Simulation summary

Task: estimate the LAK on r²SCAN geometries result for a Zn atom (bonded to 4 O at 1.90 to 2.07 Å) in glassy InGaZnO4 (non-defective cell, melt-quench realization 2) (remark: such values missed their lab check; a learned potential made the glass).
Answer: quadrupole coupling C_Q of ⁶⁷Zn -17.7 MHz

Task: estimate the r²SCAN+rVV10 result for the reaction HF(g) → HF(surface, split or whole) on amorphous SiO2 with free OH (rearranged, 4.1 HF adsorbed per nm²) (1.45 nm² supercell) (remark: not checked against measurements; a rebuilt layer, which a real surface needn't reach; its edge-sharing tetrahedra may be unusually reactive; one patch of a glass that a learned potential made).
Answer: mean reaction energy (from zero up to this coverage) -1.43 eV and mean reaction energy (from 2.8 per nm² up to this coverage) -0.85 eV

Task: estimate the transition-state theory on optB88-vdW//r²SCAN+rVV10 result for the reaction [C2H2N3]* + Mo(CO)6 → [C2H2N3]Mo(CO)5* + CO at a full inhibitor layer of 1,2,4-triazole (bound by triazole + NH2* → C2H2N3* + NH3; 3.4 per nm²), less one molecule per cell, on amorphous Si3N4 with 4.3 NH2 and 4.3 NH per nm² (1.16 nm² cell, gas at 10 Pa) (remark: not checked against measurements; its edge-sharing tetrahedra may be unusually reactive; one patch of a glass that a learned potential made; the slab has a lower form; with estimated vibrations).
Answer: Arrhenius activation energy of the reaction from the adsorbed state (250 °C) 1.31 eV, log10 of the rate constant of the reaction from the adsorbed state in s⁻¹ (250 °C) 0.3, log10 of the reverse rate constant in s⁻¹ (250 °C) 4.2, Arrhenius activation energy of desorption of the gaseous product (250 °C) 0.26 eV, log10 of the rate constant of desorption of the gaseous product in s⁻¹ (250 °C) 11.9 and log10 of the reaction probability per collision (250 °C) -8.8

Q: What does scalar-relativistic r²SCAN give for a pair of neutral F and Fe atoms in vacuum (unrestricted formalism, lowest electronic state obtained)?
A: The expectation value of S² (0.9 Å apart) is 3.75, the expectation value of S² (1 Å apart) is 3.75, the expectation value of S² (1.1 Å apart) is 3.76, the expectation value of S² (1.2 Å apart) is 3.77, the expectation value of S² (1.3 Å apart) is 3.80 and the expectation value of S² (1.4 Å apart) is 3.90.

Q: What does harmonic transition-state theory on optB88-vdW//rev-vdW-DF2 give for the reaction Ir(C2H5)Cl2* + H* → IrCl2* + C2H6* on the Ir(111) surface (remark: the same calculation in rev-vdW-DF2 missed its lab check on barriers; a bond is so stretched that an adsorbate may be little more than its pieces)?
A: The log10 of the backward rate constant in s⁻¹ (300 °C, per site at unit coverages) is 4.1.

Task: estimate the DD-RSH-CAM result for Nb on In's site in zinc-blende InP in F-43m.
Answer: lowest stable charge 0.00 e

Q: What does ωB97M-V//PBE0-D3(BJ) give for gaseous Mo(PF3)3?
A: The ground-state spin multiplicity is 1.

Q: What does HSE06 on r²SCAN geometries give for an O atom (bonded to 2 In and 2 Zn at 1.97 to 2.19 Å) in a-InGaZnO (In:Ga:Zn = 2:1:2) (non-defective cell, melt-quench realization 1) (remark: such values missed their lab check; a learned potential made the glass)?
A: The quadrupole coupling C_Q of ¹⁷O is -2.26 MHz.

Q: What does r2SCAN give for O at the coincidence interface of Ir(111) with TiN(001) (most stable site, one solute atom per 1.02 nm², matched at 16:11 surface cells, rotated by 4.3°, TiN strained by 3.6% and 0.3%) (remark: an idealized interface, with no sites tried inside the TiN)?
A: The shortest O-Ti distance from the solute is 1.93 Å, the shortest O-Ir distance from the solute is 2.04 Å, the shortest O-N distance from the solute is 2.47 Å, the Bader charge of the O solute is -1.03 e and the Voronoi volume of the O solute is 12.4 Å³.

Task: estimate the optB88-vdW//r²SCAN+rVV10 result for the reaction O-H* + Ru(EtCp)2 → O-Ru(EtCp)* + EtCpH (Ru(EtCp)2 = bis(ethylcyclopentadienyl)ruthenium) at a full inhibitor layer of aniline (bound by aniline + OH* → C6H6N* + H2O; 2.3 per nm²), less one molecule per cell, on hydroxylated monoclinic ZrO2(-111), with 4.5 bridging OH per nm² (1.33 nm² cell) (remark: not checked against measurements; an unconfirmed saddle).
Answer: transition-state energy (relative to the separated reactants) 0.82 eV, activation barrier (from the adsorbed state) 2.29 eV and shift of the transition-state energy by the inhibitor (inhibited less uninhibited surface, each at its best site) 0.29 eV

Task: estimate the ωB97M-V/SMD//B3LYP-D4 result for the reaction of NH2OH, via its O atom, with the Ga2O3 cluster model Ga(OH)2(H2O)-OGa(OH)2(H2O) that breaks the Ga–O bond in aqueous solution (3 additional explicit water molecules, 1 M etchant, pathway in which the metal first binds the incoming group) (remark: this method missed its lab check; includes the metal's uptake of water; the metal may hold too few waters; forms with a further bridge, which can be much lower, were left out).
Answer: Gibbs energy of the product complex relative to the separated reactants (25 °C) 7.4 kJ/mol

Task: estimate the harmonic transition-state theory on r²SCAN+rVV10//rev-vdW-DF2 result for dissociation of adsorbed CH3NCH2 into CH2NCH2* and H* on Si-terminated NiSi2(111) (remark: the same calculation in rev-vdW-DF2 missed its lab check on barriers).
Answer: log10 of the forward rate constant in s⁻¹ (200 °C) 5.1, log10 of the forward rate constant in s⁻¹ (300 °C) 6.3, log10 of the forward rate constant in s⁻¹ (400 °C) 7.2, log10 of the backward rate constant in s⁻¹ (300 °C, per site at unit coverages) 6.5 and log10 of the reaction probability per collision from the gas (300 °C) 0.0

Task: estimate the harmonic transition-state theory on rev-vdW-DF2 result for the dissociation step *Si(CH3)3(OH) → *Si(CH3)2(OH) + *CH3 on the (0001) facet of Ru (remark: this method missed its lab check on barriers).
Answer: log10 of the forward rate constant in s⁻¹ (200 °C) 3.3, log10 of the forward rate constant in s⁻¹ (300 °C) 4.7, log10 of the forward rate constant in s⁻¹ (400 °C) 5.7, log10 of the backward rate constant in s⁻¹ (300 °C, per site at unit coverages) -1.6 and log10 of the reaction probability per collision from the gas (300 °C) -4.3

Task: estimate the r²SCAN on r²SCAN+rVV10 geometries result for a surface Mo atom (bonded to 10 Mo, and to Mo and Cl of the adsorbate; level with the adsorbate-free surface's top heavy atom; one of 3 alike) beside the adsorbed product of the step MoCl5 → MoCl4* + Cl* on bare Mo(110) slab (θ = 0.89 nm⁻²) (remark: the product may have lower forms).
Answer: Bader charge of Mo (ground state) 0.19 e, Bader charge of Mo (with the core hole, counting its charge) -0.27 e and range of the initial-state Mo 3d5/2 shifts over the like atoms (highest less lowest) 0.34 eV

Q: What does RPBE//rev-vdW-DF2 give for atomic F adsorbed on Al-terminated γ-TiAl(110) (remark: the same calculation in rev-vdW-DF2 missed its lab check)?
A: The adsorption energy (negative if bound) is -4.86 eV and the formation energy (against HF(g) and H2(g)) is -1.18 eV.

Q: What does harmonic transition-state theory on r²SCAN+rVV10//rev-vdW-DF2 give for CH3C(CH3)NC(CH3)N* dissociation into CH3C(CH3)N* and CH3CN* on the Co/Si-terminated CoSi(100) surface (remark: the same calculation in rev-vdW-DF2 missed its lab check on barriers; the slab's lower magnetic state isn't used)?
A: The log10 of the backward rate constant in s⁻¹ (300 °C, per site at unit coverages) is 1.5.

Q: What does harmonic transition-state theory on r²SCAN+rVV10//rev-vdW-DF2 give for the decomposition of chemisorbed or physisorbed AlHF2 to surface-bound AlHF and F on Al/Rh-terminated RhAl(110) (remark: the same calculation in rev-vdW-DF2 missed its lab check on barriers; a bond is so stretched that an adsorbate may be little more than its pieces)?
A: The log10 of the backward rate constant in s⁻¹ (300 °C, per site at unit coverages) is 10.0.

Task: estimate the RPBE on r²SCAN geometries result for interstitial Sn in amorphous Ru50Ta50 (seeded in the largest open-volume sites and relaxed, site-averaged) (remark: not checked against measurements; a learned potential made the glass).
Answer: solution energy (against bulk Sn) 0.54 eV

Task: estimate the ωB97M-V/SMD//B3LYP-D4 result for the intermediate in the aqueous oxidation of the Ge-Si bond of GeH2-Si on an edge of a ten-atom cage cut from silicon and capped with H, as on a (100) face, with Si elsewhere (a cluster model of SiGe) by HO2⁻ (3 further explicit waters, etchant at 1 mol/L, multistep oxidation; at this point: with the bond whole).
Answer: Ge-Si Wiberg bond order (bond to the leaving group) 0.43, intrinsic atomic orbital charge on the central Ge -0.25 e and intrinsic atomic orbital charge on the leaving Si 0.52 e

Q: What does r2SCAN give for a Zn atom (bonded to 4 O; 3.55 Å from the defect) at an O vacancy holding one H (charge -1; as H on metal; the missing O was bonded to 1 In, 2 Ga and 1 Zn; nearest metals Ga at 1.3 Å, In at 1.7 Å, Zn at 2.7 Å, Ga at 3.1 Å and Zn at 3.3 Å) in a-InGaZnO (In:Ga:Zn = 2:1:3) (remark: not checked against measurements; a learned potential made the glass; metals trap two of the electrons, and in HSE06 such forms are almost never as stable as charge +1; without the cell's charged background, about 0.2 eV higher per unit of positive charge; with the core hole its sign may differ)?
A: The initial-state Zn 1s binding-energy shift (relative to its element's mean in the defect-free film) is -0.10 eV and the initial-state Zn 1s binding-energy shift (relative to the same atom without the defect) is -0.01 eV.

Q: What does LDA give for Sc-doped wurtzite GaN with Sc on 45.8% of cation sites (fully relaxed, single Ga26Sc22N48 SQS)?
A: The lattice constant a is 3.324 Å and the lattice constant c is 5.097 Å.

Task: estimate the r2SCAN result for rhombohedral Al2O3 in R-3c (corundum structure, uniaxial tension along [2-1-10], all other stress components relaxed) (remark: past the first instability in r2SCAN).
Answer: distance between the Al-O neighbours that the load stretches most (at 15% tensile strain) 2.126 Å, distance between the Al-O neighbours that the load stretches most (at 17.5% tensile strain) 2.193 Å and distance between the Al-O neighbours that the load stretches most (at 20% tensile strain) 2.265 Å

Task: estimate the HSE06 on r²SCAN geometries result for a Ga atom (bonded to 4 O; 3.20 Å from the defect) at interstitial H (charge -1; as a hydroxyl; nearest metals Ga at 2.3 Å, Zn at 2.4 Å, Zn at 2.7 Å, Zn at 2.8 Å and In at 3.0 Å) in a-InGaZnO (In:Ga:Zn = 1:3:6) (remark: such values missed their lab check; a learned potential made the glass; metals trap two of the electrons, and in HSE06 such forms are almost never as stable as charge +1).
Answer: quadrupole coupling C_Q of ⁷¹Ga 22.6 MHz

Q: What does r²SCAN + one-dimensional multiphonon theory with HSE06 coupling give for the point defect Ir_Hf in monoclinic HfO2 (total magnetization (μB): 0 for q = -1, 1 for q = -2) (remark: a lower electronic state was found; one charge is never the lowest (negative U); the carrier changes its orbital on the way; one vibration describes it poorly; the host also self-traps holes; from an extrapolated curve; other routes probably dominate; such values missed their lab check badly, and real capture can be far faster)?
A: The direct multiphonon capture cross-section at 300 K (hole capture at charge -2) is 6.3e-17 cm².

Task: estimate the r²SCAN ΔSCF result for an N atom (bonded to 5 Ti at 1.98 to 2.29 Å; 1.9 Å from the defect's centre; 0.7 Å into the electrode from the electrode's outer plane that the polarization points towards) at interstitial H (2.6 Å into the electrode from the electrode's outer plane that the polarization points towards) in a stack of orthorhombic Hf0.5Zr0.5O2 capacitor with TiN(111) electrodes and an excess of 5.6 oxygen atoms per nm² (remark: atoms' shifts narrowly missed their lab check; one small model of the interface; the oxide has a head-to-head domain wall).
Answer: core-level N 1s binding energy (from the Fermi level, calibrated to one measured line) 397.18 eV and core-level N 1s binding-energy shift (relative to the mean line inside the electrode without the defect) 0.20 eV

Q: What does r²SCAN-D4/SMD//B3LYP-D4 with no outer waters give for the aqueous conversion of [Ni(HPO4)(H2O)5] (octahedral, triplet, ligand bound by 1 phosphoryl O, protonated at phosphoryl O) to [Ni(HPO4)(H2O)4] (octahedral, triplet, ligand bound by 2 phosphoryl O, protonated at phosphoryl O) (balanced by liquid water; ligand, in any protonation state: phosphate) (remark: not checked against measurements)?
A: The standard Gibbs energy change at 25 °C is 17.9 kJ/mol.

Task: estimate the scalar-relativistic r²SCAN result for a pair of neutral K and Ir atoms in vacuum (unrestricted formalism, lowest electronic state obtained).
Answer: expectation value of S² (1.3 Å apart) 0.00, expectation value of S² (1.4 Å apart) 0.00, expectation value of S² (1.5 Å apart) 0.00, expectation value of S² (1.6 Å apart) 0.00, expectation value of S² (1.8 Å apart) 0.00 and expectation value of S² (2 Å apart) 2.02

Q: What does ωB97M-V//ωB97X-D3(BJ) give for the gas-phase ligand exchange MoO2I2 + SiH3N(CH3)2 → MoO2(N(CH3)2)I + SiH3I (remark: not checked against measurements)?
A: The reaction enthalpy at 298 K is -21.8 kJ/mol, the Gibbs energy of reaction at 100 °C and 1 bar is -18.3 kJ/mol, the Gibbs energy of reaction at 200 °C and 1 bar is -17.3 kJ/mol, the Gibbs energy of reaction at 300 °C and 1 bar is -16.3 kJ/mol and the Gibbs energy of reaction at 400 °C and 1 bar is -15.3 kJ/mol.

Q: What does scalar-relativistic MP2 give for a pair of neutral H and Cd atoms in vacuum (lowest-energy state found, with respect to the isolated atoms) (remark: not checked against measurements)?
A: The interaction energy (0.05 Å apart) is 9011.7 eV, the interaction energy (0.07 Å apart) is 5628.8 eV, the interaction energy (0.1 Å apart) is 3274.5 eV, the interaction energy (0.125 Å apart) is 2262.2 eV, the interaction energy (0.15 Å apart) is 1643.7 eV and the interaction energy (0.2 Å apart) is 971.8 eV.

Q: What does a mean-field microkinetic model on optB88-vdW//rev-vdW-DF2 (worse than guessing on published processes) give for thermal AB-cycle ALD of CoSi2 (A = Co(CH2CHCH2)(CO)3, B = SiH4) on Si-terminated CoSi2(111) (doses: 10 Pa for 2 s then 100 Pa for 10 s, with 5 s purges) (remark: this model missed its lab check; growth from the precursor alone may be false; the model has no sink for the precursor's carbon, so any that stays limits growth; unlimited, CVD-like growth from an endless supply of gas, with solid C favoured)?
A: The net Co growth per cycle (400 °C) is 12 atoms/nm² and the net Si growth per cycle (400 °C) is 24 atoms/nm².

Q: What does r2SCAN give for a Zn atom (bonded to 5 O; to 4 O without the defect; 2.82 Å from the defect) at interstitial H (charge +1; as a hydroxyl; nearest metals Zn at 2.6 Å, In at 2.8 Å, Zn at 2.8 Å, In at 2.9 Å and Ga at 3.0 Å) in a-InGaZnO (In:Ga:Zn = 5:1:3) (remark: not checked against measurements; a learned potential made the glass; includes a lasting rearrangement of the glass; without the cell's charged background, about 0.2 eV higher per unit of positive charge; with the core hole its sign may differ)?
A: The initial-state Zn 1s binding-energy shift (relative to its element's mean in the defect-free film) is 0.23 eV and the initial-state Zn 1s binding-energy shift (relative to the same atom without the defect) is 0.12 eV.

Task: estimate the PBE0-D3(BJ) on r²SCAN+rVV10 geometries result for one He atom in borophosphosilicate glass with three B and two P to 14 Si (modelled as Si28B6P4O75) (at one cell's lowest site, centred 3.15 Å from the nearest atom of the undisturbed glass, closest contact He to O 3.16 Å) (remark: not checked against measurements; the glass is a bond-switching model).
Answer: solution energy (from the free gas, negative if bound) -0.06 eV